Calculated properties

We ran r2SCAN+rVV10 on La5RhTe4 in C2/m and found that its net magnetic moment μ is 0.00 μ_B/atom.
When CdInAlGeP4 in I-4 is calculated with DFT (r2SCAN), the calculated E<sub>g</sub> (direct) is 1.35 eV and the calculated band gap in the presence of spin-orbit coupling is 1.31 eV.
We ran DFT (r2SCAN) on Lu<sub>4</sub>Sc<sub>2</sub>Hf<sub>4</sub>C<sub>8</sub>Bi in #10 and found that its net magnetic moment μ is 0.00 μ_B/atom.
When LiVO<sub>2</sub> in #194 is calculated with DFT (r2SCAN), the mass density is 4.63 g/cm^3, the energy relative to the most stable decomposition products is -63 meV atom⁻¹ and the E<sub>coh</sub> is 5.55 eV per atom. In experiments on LiVO2 (R-3m), the density is 4.4 g/cm³.